Simulation summary

compound & symmetry & system & method & E$_f$ [eV/atom] & lab value \\
\hline
zinc blende ZnTe & - & - & r²SCAN+rVV10 & -0.53 & formation enthalpy = -120 kJ/mol (zincblende (B3), 298 K) \\
Sn$_2$Rb$_2$O$_5$ & C2/m, monoclinic & - & r²SCAN+rVV10 & -1.73 & - \\
ZnYRbTe$_3$ & Cmcm, orthorhombic & - & PBE & -1.10 & - \\
Cs2ZnClF3 & Pnma & - & r2SCAN & -2.60 & - \\
GaTa$_2$Ti$_2$C$_3$ & P6$_3$/mmc, hexagonal & - & r2SCAN & -0.81 & - \\
Sn$_4$AuCs$_5$ & R-3, rhombohedral & no spin & r2SCAN & -0.33 & - \\
HfCu2P2 & P-3m1 & - & HSE06 & -0.72 & - \\
Pb$_2$TlF$_5$ & I4/mcm, tetragonal & - & r2SCAN & -2.30 & - \\